Calculated properties

PBEsol at r²SCAN's lattice run on diamond cubic Si [Fd-3m, #227], pair made of a Zn substitutional and O in an interstitial position (Zn_Si–O_i), C2v-symmetric defect, net charge 0 finished: mean distance from O to 2 Si neighbours (for the defect's O, 64-site cell, one k-point) = 1.732 Å
r2SCAN run on 4H-SiC, pair made of a Ge-on-Si substitution and an O-on-C substitution (Ge_Si–O_C), 4H, q = 0, C1 defect symmetry finished: mean distance from O to 2 Si neighbours (for the defect's O) = 1.674 Å, net spin moment = 0 μB